Q: What does HSE06 give for the (101) face of BaCaPb (P4/nmm) (17.8 Å slab)?
A: The electron affinity χ is 3.74 eV.

Q: What does BEEF-vdW give for Nb5PdV3 (Imm2)?
A: The V/N is 16.4 Å3/atom.

Task: estimate the OFR2 result for AlBi2GaS4 (C2/m) (remark: doubtful: it includes the strain energy of another functional's geometry).
Answer: E_mix (ref. AlBiS2 and GaBiS2, both C2/c) 1.030 meV/atom

As measured, BaO (rocksalt, Fm-3m) has a band gap of 4.0 eV.
Q: What does B3PW91 give for BaO (barium oxide) (P4/nmm)?
A: The theoretical band gap is 5.13 eV.

Task: estimate the optB86b-vdW result for a tin atom occupying a selenium lattice site (site 4 of 4) in 6R-tantalum diselenide (Sn doping level: 25%).
Answer: mean density of states in a window of roughly ±0.4 eV centred on EF 0.479 states/eV per atom

Q: What does r2SCAN give for a (11-20) thin film of KS2Yb (film thickness ~8 Å) (remark: 4f levels left out)?
A: The electron affinity χ is 2.00 eV.

Task: estimate the r2SCAN result for a neutral molybdenum vacancy (next to 8 Mo) in Mo8V (I4/mmm) (27-atom supercell).
Answer: average displacement of first-nearest-neighbor atoms away from the defect site -0.011 Å and largest host-atom relaxation distance 0.020 Å

When Y2O3 (Ia-3) is measured, the electron affinity is 1.84 eV.
Task: estimate the optB86b-vdW result for the (10-11) surface of A-type Y2O3 (P-3m1) (22.1 Å film).
Answer: electron affinity χ 1.91 eV

Q: What does r2SCAN give for a cobalt atom occupying an iron lattice site (10-fold site) in B2Fe6Si (Immm) (sublattice concentration 1/24)?
A: The lattice constant a is 6.685 Å, the lattice parameter b is 6.861 Å, the cell parameter along the c axis is 7.813 Å, the avg. dopant–NN distance (10 neighbors) is 2.415 Å and the relative variation of the volume per atom is -0.296 %.

Q: What does HSE06+BSE give for β-cristobalite silica (I-42d)?
A: The median optical transition energy is 11.40 eV.

Q: What does PET-OMat-S (machine-learned potential) give for the (010) face of IrSiTe (P21/c) (9.4 Å slab)?
A: The γ_surf is 1.27 J/m^2.

Q: What does MACE-MPA-0 (machine-learned potential) give for Al4Fe3Mn4Ti4V (P-43m)?
A: The bulk modulus K is 135 GPa.

Task: estimate the SG4 result for a lithium atom occupying a zinc lattice site in AlMg6Zn (C2/m) (sublattice concentration 1/4).
Answer: mean density of states in a window of roughly ±0.4 eV centred on EF 0.390 states/eV per atom

Q: What does PET-OMAD-S (machine-learned potential) give for RhRu3Zr4 (Amm2) (remark: doubtful: the cell and its end members may not have kept one structure)?
A: The E_mix (ref. ZrRh and ZrRu, both Cmcm) is 3.665 meV/atom.

Task: estimate the HSE06 result for Ti3InAl2 (P4/mmm).
Answer: mean density of states in a window of roughly ±0.2 eV centred on EF 0.508 states/eV per atom

Q: What does HSE06 give for Zr4Pd3PtSnGeSi2 (Cm)?
A: The V/N is 19.4 Å3/atom.

Task: estimate the r2SCAN+rVV10 result for the (001) surface of Na3Ca2TaO6 (Fddd) (9.8 Å film).
Answer: ionisation energy 3.95 eV

Task: estimate the LDA result for ZnHfO3 (R-3) (remark: doubtful: it includes the strain energy of another functional's geometry).
Answer: ΔHf -3.03 eV per atom

Q: What does MACE-MPA-0 (machine-learned potential) give for the (010) surface of TaRhP (Pnma) (3.7 Å film)?
A: The γ_surf is 1.89 J/m^2.

Q: What does PBEsol give for a neutral Ir interstitial in BaScIrO6 (P312) (27-atom cell, from the pure elements)?
A: The E_f is -0.72 eV.

Task: estimate the HSE06 result for a neutral lithium vacancy (next to 4 Li and 4 Mg) in Li2MgSi (F-43m) (64-atom supercell) (remark: doubtful).
Answer: total spin magnetic moment of the cell 1 Bohr magnetons

Q: What does HSE06 give for a mercury atom occupying a zinc lattice site in Cu2ZnZr2 (P4/mbm) (sublattice concentration 1/6)?
A: The substitution energy E_sub is -0.31 eV.

Task: estimate the r2SCAN result for a neutral antimony antisite on the rhodium site in RhSbV (F-43m) (24-atom supercell).
Answer: mean density of states in a window of roughly ±0.4 eV centred on EF 0.625 states/eV per atom, spin polarisation near the Fermi level 84.24 %, total spin magnetic moment of the cell 13.99 Bohr magnetons and largest local magnetic moment (spin contribution) 1.950 Bohr magnetons

Q: What does r2SCAN+SOC give for the (0001) face of PtSn6Sr2 (P-3m1) (12.0 Å slab) (remark: doubtful: it includes the strain energy of another functional's geometry)?
A: The γ_surf is 0.67 J/m^2.